compound  case  functional  remark  result
reaction Rh(MeCp)(chd)* → Rh(chd)* + (MeCp)* on Rh(111) precovered with 7.6 CO per nm²  1.57 nm² cell, chd: 1,3-cyclohexadiene  rev-vdW-DF2  this method missed its lab check on clean surfaces' barriers; the saddle is mainly another motion than the bond's breaking  barrier height from the adsorbed reactant to the transition state 0.37 eV
the reaction Al(C2H5)F2* → AlF2* + C2H5* on Al-terminated Ni2Al3(10-11)  -  RPBE//rev-vdW-DF2  -  barrier height from the adsorbed reactant to the transition state 0.69 eV; apparent activation energy relative to the gas-phase reactant -1.05 eV
reaction CoCp(CO)2* → Co(CO)2* + (Cp)* on Si-terminated CoSi2(111) precovered with 2.0 (Cp) per nm²  surface cell area 1.49 nm²  r²SCAN+rVV10//rev-vdW-DF2  the same calculation in rev-vdW-DF2 missed its lab check on clean surfaces' barriers; the layer rearranges into a higher form than its reference, and a lower one may exist; the search may have missed a lower arrangement of the layer; DFT didn't follow the whole path  barrier height from the adsorbed reactant to the transition state 1.69 eV
CH3OH* → CH3O* + H* step on ruthenium(10-15) carrying 2.4 preadsorbed N,N'-dimethylacetamidinate (Me-amd) ligands per nm²  1.69 nm² cell, Me-amd: N,N'-dimethylacetamidinate  r²SCAN+rVV10//rev-vdW-DF2  the same calculation in rev-vdW-DF2 missed its lab check on clean surfaces' barriers  barrier height from the adsorbed reactant to the transition state 0.66 eV; E_a,rev (from separately adsorbed products) 1.36 eV
the reaction MoOCl3* → MoCl3* + O* on Mo(110) precovered with 23.2 B per nm²  1.12 nm² cell  r²SCAN+rVV10//rev-vdW-DF2  the same calculation in rev-vdW-DF2 missed its lab check on clean surfaces' barriers; the barrier may be too high, as the path starts above the reactants' lowest state  barrier height from the adsorbed reactant to the transition state 1.21 eV; apparent activation energy relative to the gas-phase reactant -2.28 eV; change in transition-state energy from the clean surface, with both energies relative to the gas 2.91 eV
reaction Cu(CH3N(CH3)CH2C(CH3)O)(dmap)* → Cu(dmap)* + CH3N(CH3)CH2C(CH3)O* on Al/Cu-terminated θ-CuAl2(101)  dmap: 1-dimethylamino-2-propoxide  optB88-vdW//rev-vdW-DF2  the same calculation in rev-vdW-DF2 missed its lab check; a bond is so stretched that an adsorbate may be little more than its pieces  barrier height from the adsorbed reactant to the transition state 0.34 eV
the reaction CpH* → (Cp)* + H* on Ir(100)  -  rev-vdW-DF2  this method missed its lab check  barrier height from the adsorbed reactant to the transition state 0.33 eV; apparent activation energy relative to the gas-phase reactant -2.72 eV